r2SCAN on HSE06 geometries run on monoclinic HfO2 (P21/c), Ru on Hf's site, charge -1, spin 1/2, about C1 symmetry, nucleus: Ru with 6 O at 1.99 to 2.23 Å, part of the defect and with the most spin finished: net spin on the atom (in its Voronoi cell) = 0.845 electrons
PBEsol on HSE06 geometries run on silicon, nearest-neighbor C_Si–Zn_Si pair, charge 0, spin 1, about C3v symmetry, nucleus: Si with 3 Si at 2.35 Å and 1 Zn at 2.55 Å, with the most spin, mean of 3 alike finished: net spin on the atom (in its Voronoi cell) = 0.186 electrons
PBEsol on HSE06 geometries run on 3C-silicon carbide (F4̄3m, cubic), Cᵢ, 3C polytype, charge +1, spin 1/2, about D2 symmetry, nucleus: Si with 4 C at 1.86 to 1.89 Å, 4.4 Å from the atom with the most spin, mean of 4 alike finished: net spin on the atom (in its Voronoi cell) = 0.012 electrons
DD-PBE0 on HSE06 geometries run on quartz (silica) (P3₂21, trigonal), nearest-neighbor As_Si–Oᵢ pair, charge 0, spin 1/2, about C1 symmetry, nucleus: Si with 4 O at 1.60 to 1.61 Å, 3.57 Å from the atom with the most spin finished: net spin on the atom (in its Voronoi cell) = 0.000 electrons